DFT results

When tetragonal Ca2CoN2Ni [P4_2/mcm, no. 132] is calculated with r2SCAN, the net magnetic moment μ is 0.00 Bohr magnetons per atom.
When orthorhombic HfO4W [Pmc2_1, no. 26] is calculated with r2SCAN+U, the stabilisation energy of spiral magnetic order with respect to the lowest-energy collinear order is 0.0 meV per magnetic atom, the spin rotation per unit length along the spiral propagation direction is 0 ° per nm and the departure from collinearity between the closest mutually rotated neighbouring moments in the spiral is 0.00 deg.
We ran PBEsol+DMFT at 600 K with a fixed double counting, paramagnetic on monoclinic CoNi2Si3V3 [P2_1/c, no. 14] and found that its DMFT gap in the paramagnetic phase is 0.0 eV, its correlation-induced mass enhancement calculated with DMFT is 1.45, its Sommerfeld coefficient γ per formula unit from DMFT is 25.7 mJ/(mol K²), its largest instantaneous local magnetic moment along one axis from DMFT is 1.97 μ_B and its largest dynamically screened local magnetic moment along a single axis in the paramagnetic phase (DMFT) is 0.47 μ_B.
When orthorhombic As2Mn5Pt [Amm2, no. 38] is calculated with r2SCAN+rVV10 (remark: the magnetic order is undecided), the largest atomic magnetic moment is 4.04 μ_B, the volume magnetization μ_0M is 0.34 T, the magnitude of the spin polarization at the Fermi level is 48 % and the FM stabilisation energy against the most favourable competing order is -183 meV per magnetic atom.
We ran r2SCAN+rVV10 on a (01-18)-oriented rhombohedral InSbSn3 surface [R-3m, no. 166] and found that its γ_surf is 0.72 J m-2.
We ran r2SCAN on rhombohedral Fe6TaTi [R-3m, no. 166] and found that its shear modulus G is 87 GPa and its elastic modulus (E) is 222 GPa.
We ran r2SCAN+rVV10 on orthorhombic Co2RhSb3 [Immm, no. 71] and found that its ΔH_f is -0.02 eV atom⁻¹.
When hexagonal In2SeTe [P-6m2, no. 187] is calculated with r2SCAN+rVV10, the net magnetic moment μ is 0.00 Bohr magnetons per atom.
We ran r2SCAN on monoclinic NiRhSe4 [P2/m, no. 10] and found that its ΔH_f is -0.38 eV atom⁻¹.
When the (130) surface of HfFe [Cmcm] is calculated with r2SCAN, the γ_surf is 1.94 J m-2.
We ran r2SCAN on rhombohedral Mg2Nb3W5 [R-3m, no. 166] and found that its mass density is 12.21 g cm⁻³, its formation energy with respect to competing phases is 362 meV atom⁻¹, its cohesive energy (E_coh) is 5.94 eV atom⁻¹ and its total density of states (TDOS) at E_F is 0.74 per eV per atom.
We ran r2SCAN+U on orthorhombic Ni4O8RhTa [Immm, no. 71] and found that its ΔH_f is -1.56 eV atom⁻¹.
When a (001)-oriented tetragonal Ba2FeMnO12Sr2TaW surface [P-4, no. 81] is calculated with r2SCAN, the γ_surf is 1.09 J m-2.
When cubic H3Pr is calculated with r2SCAN, the shear modulus G is 29 GPa and the elastic modulus (E) is 77 GPa.
When orthorhombic Cu2MgS5Y2 [Cmc2_1, no. 36] is calculated with r2SCAN+rVV10, the ΔH_f is -1.57 eV atom⁻¹.
When K4LiSn2N3 [I4/mmm] is calculated with r2SCAN, the net magnetic moment μ is 0.00 Bohr magnetons per atom.
We ran r2SCAN+rVV10 on trigonal GaO6SbTi [P321, no. 150] and found that its mass density is 6.00 g cm⁻³, its formation energy with respect to competing phases is 30 meV atom⁻¹ and its cohesive energy (E_coh) is 5.44 eV atom⁻¹.
When Nb2MnCoSi2 [Pmc21] is calculated with r2SCAN, the ΔH_f is -0.62 eV atom⁻¹.
We ran r2SCAN+rVV10 on orthorhombic AsO6Sc3 [Pbca, no. 61] and found that its ΔH_f is -3.15 eV atom⁻¹.
When tetragonal AgAt2Li [P-42_1m, no. 113] is calculated with r2SCAN, the mean atomic volume is 32.0 Å3/atom.
We ran r2SCAN on orthorhombic CoGeY [Pnma, no. 62] and found that its mass density is 6.83 g cm⁻³, its formation energy with respect to competing phases is 26 meV atom⁻¹, its cohesive energy (E_coh) is 4.87 eV atom⁻¹ and its total density of states (TDOS) at E_F is 0.46 per eV per atom.
When a (205)-oriented orthorhombic P2PdZn surface [Pca2_1, no. 29] is calculated with r2SCAN (remark: perhaps lowered by a distortion), the γ_surf is 0.75 J m-2.
We ran r2SCAN on rhombohedral CCr6Ga2GeN2 [R-3m, no. 166] and found that its mass density is 6.48 g cm⁻³, its formation energy with respect to competing phases is 91 meV atom⁻¹, its cohesive energy (E_coh) is 4.23 eV atom⁻¹ and its total density of states (TDOS) at E_F is 0.45 per eV per atom.
We ran r2SCAN on a (11-1)-oriented monoclinic O4SbSc surface [P2/c, no. 13] and found that its γ_surf is 1.21 J m-2.